| Crystal | Symmetry | Theory | Remark | ω_max(Γ) [cm^-1] |
|---|---|---|---|---|
| LaO6RbRu2 | #123 | SevenNet-l3i5 (machine-learned potential) | without LO-TO splitting | 531 |
| Sr2LaIrO6 | R-3 | MACE-MPA-0 (machine-learned potential) | without LO-TO splitting | 675 |